DFT results

TaFe4In (F-43m); r²SCAN; average Bader charge of Ta: 0.88 e; average Bader charge of Fe: -0.26 e; average Bader charge of In: 0.16 e
orthorhombic RhZn₅ (Immm); r²SCAN (remark: metallic, and in good metals electrons carry most of the heat); B/G: 2.28; P-wave velocity V_P: 4.94 km/s; shear sound velocity: 2.60 km/s; mean sound speed: 2.91 km/s; θ_Debye: 363 K; minimum phonon thermal conductivity: 0.99 W/m-K